DFT (r2SCAN) gives a neutral B interstitial in Y8PtSe3S4 (R-3m) (32-atom cell, from the pure elements) an E_form of 2.61 eV.
DFT-PBEsol gives Ba2H2BrCl3 (Pm) a V/N of 24.8 Å³/atom.
DFT (r2SCAN) gives a neutral La vacancy (next to 1 In and 5 Te) in La5InTe4 (I4/m) (30-atom cell, from the pure elements) an E_form of 2.51 eV.
vdW-DF gives the point defect Y_Ru× in Y₄RuIr₂ (R3̄m) (28-atom supercell) a density of states N(E) averaged over approximately EF ± 0.4 eV of 0.591 states/eV per atom.
DFT (LDA) gives Sr₂BaCd₃Pb₂Te₈ (C2/m) a calculated electronic band gap of 0.16 eV.
DD-RSH-CAM gives S substituting for Br in Tl5F3Br2 (C2/m) (25% S) (remark: doubtful) a total magnetic moment per cell of 1 μ_B and a largest local magnetic moment (spin contribution) of 0.403 μ_B.
r2SCAN+SOC gives the point defect P_Sb (8-fold site) in CaZn₂Sb₂ (Amm2) (1/12 substitution) a density of states N(E) averaged over approximately EF ± 0.4 eV of 0.094 states/eV per atom.
HISS predicts that the (100) Hf₂Mo₃Ge₄ surface (P2₁/c) (12.8 Å thick) has a work function Φ of 4.55 eV.
DFT (r2SCAN) predicts that γ-ZrH (P4₂/mmc) has a density of states N(E) averaged over approximately EF ± 0.2 eV of 0.436 states/eV per atom.
DFT-PBEsol predicts that the point defect Zn_Pt (next to 6 Te) in Pt₂Te₃ (C2/m) (1/12 substitution) has a substitution energy of 1.08 eV.
DFT (r2SCAN) predicts that the point defect Bi_Te in AgCu₂SbTe₄ (I4̄2m) (1/20 substitution) has a density of states N(E) averaged over approximately EF ± 0.4 eV of 0.328 states/eV per atom.
DFT (r2SCAN) gives BaSrAg8Zn2 (P-6m2) a density of states N(E) averaged over approximately EF ± 0.4 eV of 0.368 states/eV per atom, a GH of 23.40 GPa, an E_VRH of 62.76 GPa, a C11 of 94.04 GPa, a C12 of 43.55 GPa and a C13 of 52.38 GPa.
DFT-PBEsol gives Ti₄VFe₅ (P4/mmm) a V/N of 12.2 Å³/atom.
DFT (r2SCAN) gives the point defect Ga_Mo× in HfMoGa₆ (P4/mmm) (32-atom supercell) a density of states N(E) averaged over approximately EF ± 0.4 eV of 0.310 states/eV per atom.
DFT (LDA) predicts that the (112̄0) La₂PdCuGe₂ surface (P6̄m2) (4.3 Å thick) has a density of states N(E) averaged over approximately EF ± 0.2 eV of 1.128 states/eV per atom.
HSEsol gives the (0001) Ni₃Au₂In₂ surface (R3̄m) (20.0 Å thick) a calculated electronic band gap of 0.00 eV.
r2SCAN+D4 predicts that the point defect Bi_S (site 2 of 2) in La₂S₃ (C2/m) (16.7% Bi substitution) has a total magnetic moment per cell of 1 μ_B and a largest local magnetic moment (spin contribution) of 0.362 μ_B.
HSE06+D3 predicts that Hf2PtSe3Te3 (Cm) has a calculated lowest direct bandgap of 0.869 eV.
MACE-MPA-0 (machine-learned potential) gives the (100) BaGa₂Si₂ surface (Cmcm) (4.3 Å thick) a γ_surf of 0.60 J/m^2.
DFT (r2SCAN) predicts that the (010) SrAg₂GaSn surface (Imm2) (4.5 Å thick) has a density of states N(E) averaged over approximately EF ± 0.2 eV of 0.518 states/eV per atom.
DFT (r2SCAN) gives the point defect Ga_Si in anticotunnite Mg₂Si (1/16 substitution) a density of states N(E) averaged over approximately EF ± 0.4 eV of 0.206 states/eV per atom.
DFT (r2SCAN) predicts that SnGe5 (P-3m1) has an a of 4.107 angstrom and a cell length c of 20.41 angstrom.
hybrid DFT (HSE06) gives the (101̄0) Y₂SnC surface (P6₃/mmc) (15.5 Å thick) a work function Φ of 3.10 eV.
DFT (r2SCAN) gives the (001) WCr surface (Imma) (12.8 Å thick) a mean nearest-neighbour (NN) spacing of 2.557 angstrom, a film thickness (nucleus to nucleus) of 10.57 angstrom and a minimum interatomic distance of 2.492 angstrom.
DFT-PBEsol gives As substituting for Ge in Co6SiGe2 (P-62m) (1 in 6) a substitution energy of 0.11 eV.
hybrid DFT (HSE06) gives Cd2Zn3HgS3Se3 (Cm) a threshold energy for strong absorption (10 per micrometer) of 3.134 eV, a 193 nm refractive index of 2.803 and an optical extinction coefficient at a wavelength of 193 nm of 1.612.
DFT-PBEsol predicts that the (001) Ge₂Si₃ surface (C2/c) (film thickness: 12.4 Å, termination: H) has a calculated lowest direct bandgap of 1.377 eV.
HISS predicts that Hf₆NO (P3̄1c) has a density of states N(E) averaged over approximately EF ± 0.4 eV of 0.341 states/eV per atom.
hybrid DFT (HSE06) predicts that the point defect Se_Ge in CaGeO₃ perovskite (Pnma) (1/8 substitution) has a calculated largest gap near EF of 3.531 eV and a calculated gap between the highest occupied and lowest unoccupied levels of 3.531 eV.
hybrid DFT (HSE06) predicts that RbLiPbCl₆ (P312) has an E_f of -1.30 eV per atom.
DFT-PBEsol predicts that the (010) Ti₂VO₆ surface (Pnnm) (9.9 Å thick) has a γ_surf of 0.87 J/m^2.
DFT-PBEsol predicts that the (101) HfPt₂ surface (I4/mmm) (12.7 Å thick) has a work function Φ of 4.91 eV.